DFT results

Formula	System	Theory	Result
aqueous [GeOCl(OH)]²⁻	trigonal pyramidal, singlet	ωB97M-V/SMD//B3LYP-D4 with no outer waters	IAO partial charge of Ge 0.63 e; IAO atomic charge of the chlorine ligand -0.80 e; partial charge of the oxo oxygen in the intrinsic atomic orbital basis -1.24 e; hydroxide ligand IAO charge -0.60 e; IAO charge on the most positive H 0.370 e
[Ge(C2H2O3)(OH)4]²⁻(aq)	octahedral, singlet, ligand bound by 1 alcohol O and 1 carboxyl O; ligand, in any protonation state: glycolate	ωB97M-V/SMD//B3LYP-D4 with no outer waters	IAO partial charge of Ge 1.64 e; intrinsic atomic orbital charge on the glycolate ligand -1.32 e; average IAO charge per hydroxide ligand -0.58 e; IAO charge on the most positive H 0.381 e